NbVBr6 (space group Fm-3m) by r²SCAN => crystal density 3.723 g/cc, average nearest-neighbor distance 2.568 Å, a-axis length 10.36 Å, mean distance d_avg of the 2 nearest atoms from the Br site 2.590 Å
Sn3Br8 (space group P21/c) by r²SCAN+rVV10 => crystal density 4.774 g/cc, average nearest-neighbor distance 2.662 Å, a-axis length 7.489 Å, cell parameter along the b axis 6.880 Å, cell length c 14.48 Å, lattice parameter β (conventional cell) 111.9 °
Cd2HgO3 (space group C2/m) by r²SCAN => crystal density 9.615 g/cc, average nearest-neighbor distance 2.366 Å, a-axis length 17.52 Å, cell parameter along the b axis 3.378 Å, cell length c 5.850 Å, lattice parameter β (conventional cell) 109.2 °
GeSc2Te4 (space group I-4m2) by r²SCAN+rVV10 => crystal density 5.537 g/cc, average nearest-neighbor distance 2.904 Å, a-axis length 5.886 Å, cell length c 11.65 Å, shortest interatomic distance involving Sc 2.878 Å
VWO5 (space group Cm) by r²SCAN => crystal density 5.791 g/cc, average nearest-neighbor distance 1.783 Å, a-axis length 12.09 Å, cell parameter along the b axis 3.798 Å, cell length c 3.934 Å, lattice parameter β (conventional cell) 90.56 °
C4H6Se4 (space group P21/c) by r²SCAN+D3(BJ) => crystal density 3.408 g/cc, average nearest-neighbor distance 1.354 Å, a-axis length 3.406 Å, cell parameter along the b axis 12.62 Å, cell length c 8.477 Å, lattice parameter β (conventional cell) 98.17 °
SrLaAsSe (space group C2) by HSE06 => crystal density 5.205 g/cc, average nearest-neighbor distance 3.065 Å, a-axis length 15.28 Å, cell parameter along the b axis 8.813 Å, cell length c 8.822 Å, lattice parameter β (conventional cell) 125.2 °
Mg4HgS2Te3 (space group Cm) by HSE06 => crystal density 4.225 g/cc, average nearest-neighbor distance 2.570 Å, a-axis length 22.68 Å, cell parameter along the b axis 4.375 Å, cell length c 6.125 Å, lattice parameter β (conventional cell) 105.6 °
Na3SbF6 (space group R3) by HSE06 => crystal density 3.455 g/cc, average nearest-neighbor distance 2.184 Å, a-axis length 5.963 Å, cell length c 14.27 Å, mean distance d_avg of the 6 nearest atoms from the Na site 2.350 Å
MnFeCo2As2 (space group Pmc21) by GGA-PBEsol => crystal density 8.660 g/cc, average nearest-neighbor distance 2.299 Å, a-axis length 3.562 Å, cell parameter along the b axis 6.809 Å, cell length c 5.985 Å, mean distance d_avg of the 9 nearest atoms from the As site 2.414 Å
BeZn4S3Se2 (space group R3m) by HSE06 => crystal density 4.340 g/cc, average nearest-neighbor distance 2.305 Å, a-axis length 3.838 Å, cell length c 47.21 Å, mean distance d_avg of the 4 nearest atoms from the Be site 2.242 Å
InAl2Ga2Sb3As2 (space group Cm) by r²SCAN => crystal density 4.968 g/cc, average nearest-neighbor distance 2.559 Å, a-axis length 22.29 Å, cell parameter along the b axis 4.269 Å, cell length c 6.006 Å, lattice parameter β (conventional cell) 105.6 °
Zr4MoGe3 (space group I4/mcm) by r²SCAN => crystal density 7.626 g/cc, average nearest-neighbor distance 2.732 Å, a-axis length 10.56 Å, cell length c 5.306 Å, mean distance d_avg of the 15 nearest atoms from the Zr site 3.143 Å
La3Sc2In2N7 (space group I4/mmm) by r²SCAN => crystal density 6.507 g/cc, average nearest-neighbor distance 2.259 Å, a-axis length 3.515 Å, cell length c 34.46 Å, mean distance d_avg of the 6 nearest atoms from the La site 2.572 Å
ScIn2Te4 (space group Imma) by r²SCAN => crystal density 5.518 g/cc, average nearest-neighbor distance 2.894 Å, a-axis length 8.615 Å, cell parameter along the b axis 8.739 Å, cell length c 12.55 Å, mean distance d_avg of the 4 nearest atoms from the Te site 2.957 Å
AgSmS2 (space group R-3m) by GGA-PBEsol => crystal density 6.521 g/cc, average nearest-neighbor distance 2.744 Å, a-axis length 4.085 Å, cell length c 17.04 Å, mean distance d_avg of the 6 nearest atoms from the Ag site 2.735 Å